[RPBE on r2SCAN geometries] rearranged form of bare monoclinic HfO2(001), then modified (O replaced by 2 Br: 2.8 per nm²), recoil ejection of HfBr from the surface, kick along the outward normal to the group HfBr as a whole, which has 3 Hf-O and 1 Hf-Br bonds to the surface and whose Hf lies 2.47 Å below the highest atom, 1.06 nm² cell at 0 K (remark: not checked against measurements): frozen-atom removal energy (to take neutral HfBr far away with every atom frozen) = 15.75 eV
[HSE06 on r2SCAN geometries] Zn2SnO4 (P4122) doped with 3.1×10^21 cm^-3 Si on Zn sites (12.5% substitution), neutral dopants periodically arranged on sites of symmetry 1 with 4-fold oxygen coordination, undoped lattice constants from r2SCAN, SOC omitted (remark: not checked against measurements; the host is distorted throughout the cell; the conduction band edge is ill-defined): shift on doping of the lowest level into which the conduction band edge splits = -1.409 eV, spectral weight of the lowest level into which the conduction band edge splits = 64 %, shift on doping of the second-lowest level into which the conduction band edge splits = 1.051 eV, spectral weight of the second-lowest level into which the conduction band edge splits = 23 %
[rev-vdW-DF2] CH3N(a) → CH2N(a) + H(a) on RuAl(110)-Al/Ru (remark: not checked against measurements): reaction energy (each species adsorbed separately) = -0.25 eV
[RPBE on r2SCAN geometries] AlNTi2 (P6_3/mmc, No. 194), migration of the Mn interstitial: magnetic moment of Mn (in the lowest state) = 1.96 μB
[PBEsol on HSE06 geometries] sapphire (Al2O3), complex of Zn replacing Al and Zn replacing Al, charge -1, spin 1/2, about C1 symmetry, nucleus: Al with 6 O at 1.86 to 1.97 Å, 1.86 Å from the atom with the most spin (remark: HSE06, which gave the structure, may spread the hole too far): quadrupole coupling eQVzz/h of ²⁷Al = -1.26 MHz, net spin on the atom (in its Voronoi cell) = -0.001 electrons
[HISS + transition-state theory with r2SCAN prefactors] interstitial H in non-crystalline In-Sn oxide of metal ratio In:Sn = 9:1, 153-atom model no. 3 (remark: a learned potential made the glass; the activation energy is too high, to judge by measurements on In-Ga-Zn oxides): activation energy of the defect's diffusivity (charge +1, 100 to 400 °C) = 1.32 eV, log10 of the diffusivity's Arrhenius prefactor in cm²/s (charge +1, 100 to 400 °C) = -0.5
[PBEsol on r2SCAN geometries] Si2W (I4/mmm, No. 139), Os diffusion via vacancies, W-site substitutional–vacancy pair, vacancy also on the W site (remark: not checked against measurements; an upper bound; activation energies built on it missed their lab check): migration barrier (within the (001) plane) = 6.85 eV, upper bound on the migration barrier (in all three dimensions) = 8.82 eV, top of the highest hop in which the guest moves (above the lowest guest-vacancy pair) = 5.61 eV
[optB88-vdW//rev-vdW-DF2] the reaction HI* → H* + I* on Si-terminated NiSi2(111) precovered with 6.9 I per nm², 1.15 nm² cell (remark: the same calculation in rev-vdW-DF2 missed its lab check on clean surfaces' barriers; any barrier to entering the layer is left out): energy of the transition state relative to the gas-phase reactant = 0.11 eV
[HSE06 on r2SCAN geometries] CSi (F-43m, No. 216), B interstitial at the Si-core 90° Shockley partial dislocation, Burgers vector 1/6⟨112⟩, line along ⟨110⟩, glide plane (111), core structure: glide set, with the double-period reconstruction, one defect per 12.3 Å of line (remark: the same calculation in r2SCAN missed its lab check in Si): binding energy to the dislocation (positive if they attract, Fermi level 0.64 eV above the valence band) = 1.55 eV, binding energy to the dislocation (positive if they attract, Fermi level 2.23 eV above the valence band) = 3.80 eV
[harmonic transition-state theory on RPBE//rev-vdW-DF2] reaction Rh(EtCp)(cod)* + H* → Rh(cod)* + EtCpH* on Rh(211), EtCpH: 1-ethylcyclopentadiene, cod: 1,5-cyclooctadiene (remark: the saddle is only one stage's, and another may be higher; a lower path, on which other bonds change too, may exist; the barrier may be far too high, as the path may not begin at the reactant's lowest pose; DFT didn't follow the whole path): log10 of the backward rate constant in s⁻¹ (300 °C, per site at unit coverages) = -14.4
[r²SCAN] InP, complex of H in an interstitial position and Si replacing In, charge state 0 (remark: such values missed their lab check, which had only other elements; one k-point can split like atoms by about 0.3 eV): initial-state P 2p binding-energy shift from the perfect crystal (mean over 3 atoms 2.4 Å from the defect's centre) = 0.25 eV, initial-state In 3d binding-energy shift from the perfect crystal (mean over 3 atoms 3.1 Å from the defect's centre) = 0.02 eV, initial-state P 2p binding-energy shift from the perfect crystal (one atom 3.6 Å from the defect's centre) = -0.08 eV, initial-state P 2p binding-energy shift from the perfect crystal (mean over 3 atoms 3.7 Å from the defect's centre) = -0.03 eV, initial-state In 3d binding-energy shift from the perfect crystal (mean over 6 atoms 4.4 Å from the defect's centre) = 0.10 eV
[a mean-field microkinetic model on rev-vdW-DF2 (worse than guessing on published processes)] CoAl grown by thermal ALD on Al/Co-terminated CoAl(110) with a Co(TMEDA)Cl2 → AlI3 → H2 cycle, doses: 10 Pa for 2 s then 100 Pa for 10 s then 100 Pa for 10 s, with 5 s purges, tmeda: tetramethylethylenediamine (remark: this model missed its lab check; the window may not be saturated; the model has no sink for the precursor's carbon, so any that stays limits growth; no sign that the precursor is stable; the precursor may go on decomposing, so the real window may end far lower; the film may be impure; by-products leave only because the model's crowding weakens their binding): highest temperature of the ALD window (scanned from 50 to 400 °C) = 400 °C
[r2SCAN+rVV10 on rescaled r2SCAN geometries] HfN (Fm-3m, No. 225), bromine trapped by the hafnium vacancy, Br coordination: 6 N + 4 Hf, vacancy E_f included, Br ref.: HBr with H2 evolved, Hf ref.: pure element (remark: not checked against measurements): solution energy (without zero-point energy) = 6.82 eV, solution energy (with zero-point energy from r2SCAN) = 6.83 eV
[r2SCAN+rVV10//rev-vdW-DF2] reaction 5 MoH2Cp2(g) + 9 SiH2Cl2(g) → Mo5Si3(s) + 10 CpH(g) + 6 SiHCl3(g) + 6 H2(g) (remark: this method missed its lab check, putting depositions too far uphill): electronic reaction energy = -2.33 eV, reaction free energy with each gas at 1 bar (200 °C) = -7.54 eV, reaction free energy with each gas at 1 bar (300 °C) = -8.65 eV, reaction free energy with each gas at 1 bar (400 °C) = -9.74 eV
[r²SCAN] vacancy-compensated Ba-doped Pca2₁ HfO2, Ba on 6.25% of cation sites and vacancies on 3.12% of O sites, coherently strained (111) film, +2% biaxial, disorder represented by one Hf30Ba2O62 quasirandom cell, single ferroelectric domain, 1-axis long, 3-axis parallel to the fluorite-referenced polarization (remark: not checked against measurements; the polar phase is strongly distorted): elastic constant C44 = 72 GPa, elastic constant C55 = -15 GPa, elastic constant C66 = 47 GPa
[r2SCAN ΔSCF on r2SCAN+rVV10 geometries] hydroxylated anatase TiO2(001) at a terminal OH coverage of 4.7 nm⁻², C atom (bonded to H and 2 N) of intact adsorbed imidazole, 0.78 nm⁻² coverage (remark: the real surface's full reconstruction is left out): core-level C 1s binding energy (from the vacuum level of the adsorbate-free surface, calibrated to one measured line) = 292.21 eV
[HSE] monoclinic O2Zr (P2_1/c, No. 14), complex of N replacing O and Mg replacing Zr, lowest formation energy configuration for each q (remark: the supercell may bias an open shell's anisotropy; not checked against measurements): lowest principal value of the elastic dipole (positive if it expands the crystal) (charge +2, Fermi level at the valence band top) = 3.2 eV, middle principal value of the elastic dipole (positive if it expands the crystal) (charge +2, Fermi level at the valence band top) = 7.8 eV, highest principal value of the elastic dipole (positive if it expands the crystal) (charge +2, Fermi level at the valence band top) = 10.6 eV
[ωB97M-V//ωB97X-D3(BJ)] homogeneous gas-phase protolytic reaction between ZrCl3F and HF producing ZrCl2F2 and HCl (remark: this method missed its lab check on transition metals' reaction enthalpies): reaction enthalpy at 298 K = -25.8 kJ/mol, Gibbs energy of reaction at 100 °C and 1 bar = -28.5 kJ/mol, Gibbs energy of reaction at 200 °C and 1 bar = -29.4 kJ/mol, Gibbs energy of reaction at 300 °C and 1 bar = -30.2 kJ/mol, Gibbs energy of reaction at 400 °C and 1 bar = -31.1 kJ/mol
[harmonic transition-state theory on r2SCAN+rVV10//rev-vdW-DF2] the reaction CO2* → CO* + O* on Ir(111) precovered with 7.8 CO per nm², 1.03 nm² cell (remark: the same calculation in rev-vdW-DF2 missed its lab check on clean surfaces' barriers; the layer rearranges into a higher form than its reference, and a lower one may exist): log10 of the forward rate constant in s⁻¹ (200 °C) = 2.6, log10 of the forward rate constant in s⁻¹ (300 °C) = 4.1, log10 of the forward rate constant in s⁻¹ (400 °C) = 5.1, log10 of the backward rate constant in s⁻¹ (300 °C, per site at unit coverages) = 3.3, log10 of the reaction probability per collision from the gas (300 °C, if the layer doesn't block it) = -8.5
[r2SCAN+rVV10] wz-ZnO with a cation-site Ca concentration of 8.33%, (0001) layer biaxially strained by +3%, one Zn44Ca4O48 quasirandom cell, no configurational averaging: mean bond length of Ca = 2.241 Å
[PBE0-D3(BJ)//ωB97X-D3(BJ)] gaseous MnCp(CO)(SMe2), name: carbonyl(cyclopentadienyl)(dimethyl sulfide)manganese (remark: the singlet is spin-contaminated, so the true gap is probably about twice this): electronic energy of the singlet relative to the triplet = 0.37 eV
[LAK on r2SCAN geometries] 3C-SiC (F-43m) with Zn on 6.25% of the C sites (3.0×10²¹ cm⁻³), periodic array of neutral dopants, at the undoped r2SCAN lattice, no spin-orbit coupling (remark: not checked against measurements; the valence band edge is ill-defined): calculated mean energy of the second-lowest minority-spin impurity band in the gap (above the valence band edge) = 2.03 eV, calculated bottom of the second-lowest minority-spin impurity band in the gap (above the valence band edge) = 1.71 eV, calculated top of the second-lowest minority-spin impurity band in the gap (above the valence band edge) = 2.47 eV, filling of the second-lowest minority-spin impurity band in the gap = 16 %, share on Zn of the second-lowest minority-spin impurity band in the gap = 29 %, share on Zn's neighbors of the second-lowest minority-spin impurity band in the gap = 31 %
[transition-state theory on PBEsol with r2SCAN+rVV10's prefactor] a single Fe adatom on monolayer MoSe2 (remark: the same calculation in r2SCAN+rVV10 missed its lab check on barriers): rate per path of hopping in the easiest direction (25 °C) = 0.0036 s⁻¹, rate per path of hopping in the easiest direction (100 °C) = 5.2 s⁻¹, rate per path of hopping in the easiest direction (250 °C) = 20000 s⁻¹, rate per path of hopping in the easiest direction (400 °C) = 2e+06 s⁻¹
[LAK on r2SCAN geometries] low-density a-InGaZnO4 (ρ = 5.24 g/cm³), Zn atom (with a share of the trapped electrons; neighbours O at 1.95, 2.00 and 2.27 Å; nearest metal Ga at 2.35 Å; 2.57 Å from the defect) at interstitial H (charge -1; as a hydroxyl; nearest metals Zn at 2.6 Å, In at 2.7 Å, Ga at 3.4 Å, Ga at 3.5 Å and Zn at 3.6 Å) (remark: such values missed their lab check; a learned potential made the glass; metals trap two of the electrons, and in HSE06 such forms are almost never as stable as charge +1; includes a lasting rearrangement of the glass): quadrupole coupling C_Q of ⁶⁷Zn = -30.1 MHz, field-gradient asymmetry η = 0.88
[ωB97X-D3(BJ)] gas-phase ligand exchange MoHCp(CO)3 + SiH2Cl2 → MoCpCl(CO)3 + SiH3Cl: activation entropy at 298 K and 1 bar (from separated reactants, singlet path) = -178.1 J/(mol K), zero-point contribution to the activation enthalpy (from separated reactants, singlet path) = 4.7 kJ/mol
[RPBE-D3//r2SCAN+rVV10] adsorbed dimethylamine on an adsorbate-free GaP(110) surface, adsorbed without dissociation, 0.80/nm² (remark: the same calculation in r2SCAN+rVV10 missed its lab check): adsorption energy (negative if bound) = -1.35 eV
[HSE] bixbyite O3Y2, Mn replacing Y, Y site with O coordination number 6 and average bond distance 2.28 Å, supercell moment 3 μB for charge +1, 4 μB for charge 0 (remark: the host also self-traps holes; such energies were too low in their lab check): vertical emission energy if radiative (hole capture at charge 0) = 0.44 eV, vertical photoionization energy (hole release from charge +1) = 3.58 eV
[r²SCAN] hydrogen-occupied oxygen vacancy (one H) in a-In-Ga-Sn-O, metal atomic ratio In:Ga:Sn = 4:1:1, EF − E_CBM = 0, vs. ½O2 and ½H2 (remark: a learned potential made the glass; not checked against measurements): standard deviation over sites of the formation energy (charge +1) = 0.34 eV
[DFT-LDA] monolayer SnSiS2 in the SnS structure, Si and S on top, Sn and S at the bottom, in a form that is relaxed from a start with the two planes slid opposite ways, and the metals close together between the chalcogens, on the polar form's lattice (remark: not checked against measurements; the gap closes away from the polar form, so it's sensitive to the k-mesh): energy relative to the polar form = -220.73 meV per 4-atom cell
[HSE] AsGa, complex of Zn replacing Ga and Si replacing As, charge -1, spin 1/2, about C3v symmetry, nucleus: Si with 3 Ga at 2.38 Å and 1 Zn at 2.55 Å, part of the defect and with the most spin: net spin on the atom (in its Voronoi cell) = 0.380 electrons, net s spin on the atom (in its PAW sphere) = 0.008 electrons, net p spin on the atom (in its PAW sphere) = 0.149 electrons, net d spin on the atom (in its PAW sphere) = 0.002 electrons
[GGA-PBEsol] a single W adatom on Ta(110) with Pt in a quarter of its top layer (remark: the same calculation in r2SCAN+rVV10 missed its lab check on metal adatoms; the added element's arrangement is assumed): adsorption energy from the free atom (negative if bound) = -7.187 eV
[HSE06 on r2SCAN+rVV10 geometries] P21/c HfO2 co-doped with 3.12% La and 3.12% Y on the cation sublattice, charge-compensated by vacancies on 1.56% of O sites, 0 GPa, Hf30LaYO63 quasirandom supercell, single configuration (remark: not checked against measurements): highest filled level relative to the polar Pca21 phase's (aligned at the anions) = 0.05 eV, lowest empty level relative to the polar Pca21 phase's (aligned at the anions) = 0.08 eV